DFT results

The (11-20) surface of La3Te2S (P-3m1) was studied in r2SCAN (remark: on (11−20), with the saddle 0.23 eV below the gas), where its r2SCAN H2(g) dissociative chemisorption barrier equals 0 eV. tetragonal FeIr4 (I4/m) was studied in r2SCAN, where its net spin moment equals 0.00 Bohr magnetons per atom. Within r2SCAN+U, Mn6AuAs7O24 (P21/m) is found to have a calculated band gap E_g of 1.41 eV. inverse Heusler Mn2CoSi (111) was studied in r2SCAN, where its specific surface energy equals 1.98 J m⁻². Within r2SCAN+rVV10, BaAu2As4 (Fddd) is found to have a crystallographic density D_x of 7.91 g/cm3, an energy above the convex hull of competing phases of -26 meV atom⁻¹ and a cohesion energy of 3.66 eV atom⁻¹. trigonal RbLiSnF6 (10-10) (P-31c) was studied in HSE06, as a correction to r2SCAN+rVV10, where its ionization potential from the HSE06 hybrid functional equals 10.27 eV and its HSE06 electron affinity of the most stable surface equals 2.23 eV. triclinic Sr7Cu16VSi8Se32 (P1) was studied in r2SCANh, where its V/N equals 23.4 Å3/atom. Within r2SCAN+D4, monoclinic HfTeSe (P21/m) is found to have a formation energy from the elements of -1.26 eV atom⁻¹. cubic ZrMnPd6 (Fm-3m) was studied in r2SCAN, where its net spin moment equals 0.00 Bohr magnetons per atom. monoclinic LaNi2B2 (C2/c) was studied in r2SCAN, where its surface energy of the most stable facet and termination equals 0.87 J m⁻². Within r2SCAN, tetragonal Hf4ZrMnSb2 (I4/mcm) is found to have a site magnetic moment (max.) of 2.58 μ_B, a volume magnetization μ_0M of 0.12 T, an absolute DOS spin polarization at E_F of 24 % and a ferromagnetic stabilization energy relative to the lowest competing magnetic order of 8 meV per magnetic atom. Within r2SCAN, monoclinic SnSi2O6 (110) (C2/c) is found to have a specific surface energy of 1.08 J m⁻².